{"compound": "MgAgBi", "space_group": "P4/nmm", "system": "(001) surface, 6.9 Å film", "method": "r2SCAN meta-GGA", "mean nearest-neighbor separation [Å]": 2.928, "slab thickness between the outermost nuclei [Å]": 4.214, "minimum nearest-neighbour distance [Å]": 2.846}
{"compound": "orthorhombic RhMg2Ca", "space_group": "Pnma", "system": "(010) surface, film thickness 7.8 Å", "method": "r2SCAN meta-GGA", "mean nearest-neighbor separation [Å]": 2.740, "slab thickness between the outermost nuclei [Å]": 6.795, "minimum nearest-neighbour distance [Å]": 2.632}
{"compound": "hexagonal beryllia", "space_group": "P63/m", "system": "(0001) surface, film thickness 5.5 Å", "method": "HSE06 hybrid DFT", "mean nearest-neighbor separation [Å]": 1.537, "slab thickness between the outermost nuclei [Å]": 4.088, "minimum nearest-neighbour distance [Å]": 1.504}
{"compound": "TaIrZn2", "space_group": "F-43m", "system": "(110) surface, 6.5 Å film", "method": "r2SCAN meta-GGA", "mean nearest-neighbor separation [Å]": 2.559, "slab thickness between the outermost nuclei [Å]": 5.374, "minimum nearest-neighbour distance [Å]": 2.516}